Formula  System  Theory  Remark  Harmonic vibrational frequency (intensity-weighted average) [cm^-1]
hydroxylated α-cristobalite SiO<sub>2</sub>(101) (single silanols, 4.9 OH/nm²)  band of the bend of OH bonded to Si (the 3rd highest in wavenumber of 3 such; 3 modes per cell) at the reacting site after the step O-H* + Hf(OMe)4 → O-Hf(OMe)3* + MeOH, lateral cell size 1.6 nm²  rev-vdW-DF2  such values missed their lab check in r2SCAN+rVV10; the product may have lower forms  888